Computed values

According to r2SCAN, tetragonal GeP in I4mm has an interband ε2 at 3 eV of 21 and an interband ε2 at 5 eV of 13.
At the r2SCAN level, CaMg2Zn9 in R-3m, no. 166 shows an energy width ΔE of the hyperbolic window of 0.00 eV and an average interband contribution to Im(ε) in the 800–2500 nm range of 59.